We ran DLPNO-CCSD(T)/CBS//B3LYP-D4 plus ωB97M-V/SMD solvation on Ge-H oxidation of GeF3-H by HO2⁻(aq) (extra explicit H2O: 3, etchant: 1 mol/L, path: alternative to lowest found, mechanism: multistep oxidation) (remark: this method missed its lab check; rough, as a constrained structure stands in for a saddle; ωB97M-V's barriers for Ge and SiGe are far above those from measured etch rates) and found that its Gibbs energy barrier at 25 °C (largest rise from the reactants or any minimum reached first) is 131.8 kJ/mol.
When HF on the silanol-free α-quartz SiO2(0001) surface terminated by Si–O–Si bridges (non-dissociative adsorption, θ = 0.70 nm⁻²) is calculated with r²SCAN+rVV10, the net Bader charge on the adsorbate is -0.02 e and the vacuum level shift on adsorption is 0.43 eV.
We ran r²SCAN+rVV10 on V adatom on a free-standing 1T-PtSe2 monolayer with a nearest-neighbour Se divacancy across the layer, one vacancy in the top and one in the bottom face (remark: this method missed its lab check; may not be converged) and found that its energy relative to the free atom (at the transition state for passing through) is -4.69 eV, its energy relative to bulk V (at the transition state for passing through) is 0.22 eV and its energy relative to an adatom on the pristine sheet (at the transition state for passing through) is -1.75 eV.
When rutile tin dioxide is calculated with PBEsol (partly with r²SCAN force constants) + 3- and 4-phonon and isotope scattering (remark: not checked against measurements), the mean phonon scattering rate at 300 K (1.5 THz) is 19 ns⁻¹, the mean phonon scattering rate at 300 K (2 THz) is 33 ns⁻¹, the mean phonon scattering rate at 300 K (3 THz) is 65 ns⁻¹, the mean phonon scattering rate at 300 K (4 THz) is 110 ns⁻¹, the mean phonon scattering rate at 300 K (6 THz) is 170 ns⁻¹ and the mean phonon scattering rate at 300 K (8 THz) is 310 ns⁻¹.
We ran RPBE//rev-vdW-DF2 on the reaction Ti(NH3)(Cp)* → Ti(NH2)(Cp)* + H* on N/Ti-terminated TiN(100) and found that its activation barrier from the adsorbed reactant is 0.45 eV.
We ran transition-state theory on r²SCAN+rVV10 (no better than guessing on published processes) on the initial uptake of bis(2,4-dimethylpentadienyl)ruthenium with no inhibitor on bare C54-TiSi2(001) versus amorphous SiO2 with 4.1 OH per nm² (precursor at 10 Pa) (remark: this method missed its lab check on sticking probabilities; first steps on ideal surfaces, not a film's selectivity; one patch of a glass that a learned potential made; the slab has a lower form; this approach missed its lab check on selectivity; uptake on SiO2 is rough; uptake on TiSi2(001) may be too high) and found that its log10 of the uptake rate on TiSi2(001) over that on SiO2 (150 °C) is 9.6, its log10 of the uptake rate on TiSi2(001) over that on SiO2 (250 °C) is 7.8 and its log10 of the uptake rate on TiSi2(001) over that on SiO2 (350 °C) is 7.3.
When a C atom (in C5H9N2, which has no bond to the surface; bonded to H, C and N; one of 2 alike) of reacted 1,3-dimethylimidazol-2-ylidene (turned into C5H9N2 (with H from the slab, with no bond to the surface)) on Si(100)-(2×1), with one OH and one H on each dimer, and every OH on the same side of the row (coverage 0.85 per nm²) is calculated with r²SCAN ΔSCF on r²SCAN+rVV10 geometries (remark: not checked against measurements; other products may be lower), the initial-state part of the C 1s shift (relative to C bonded to H, C and N in gaseous IMe) is 1.95 eV.
We ran RPBE on r²SCAN geometries on vacancy-mediated Co diffusion in titanium (No. 194) (replacing titanium, with a titanium-site vacancy as its partner) (remark: not checked against measurements) and found that its solute-vacancy binding energy (positive if they attract) is 0.15 eV.
When interstitial Ar in ZrO2 (Pca21) is calculated with DD-RSH-CAM, the distance from the Ar atom to its nearest neighbour, Zr (charge +4) is 2.49 Å, the distance from the Ar atom to its nearest neighbour, O (charge 0) is 2.42 Å, the distance from the Ar atom to its nearest neighbour, Zr (charge -1) is 2.44 Å and the distance from the Ar atom to its nearest neighbour, O (charge -2) is 2.43 Å.
When WCp2H2 adsorbed on hydroxylated α-Al2O3(0001), with 15.3 bridging OH per nm² (coverage 0.73 per nm², intact) is calculated with rev-vdW-DF2//r²SCAN+rVV10 (remark: not checked against measurements), the adsorption energy (negative if bound) is -0.85 eV.
We ran ωB97M-V/C-PCM//B3LYP-D4 with no outer waters and a literature proton hydration energy on the deprotonation of [VOF3(H2O)2] to [VOF3(OH)(H2O)]⁻ and H⁺ in aqueous solution (remark: the same calculation in ωB97M-V/SMD missed its lab check) and found that its pKa at 25 °C is -1.4.
We ran DFT-HSE06 on Se_O in m-hafnium oxide (lowest-energy configuration for each charge state) (remark: not checked against measurements) and found that its transition level above valence band (0/-1) is 5.51 eV, its pressure coefficient of the transition level's height above the valence band (0/-1) is 16 meV/GPa and its pressure coefficient of the transition level's depth below the conduction band (0/-1) is -15 meV/GPa.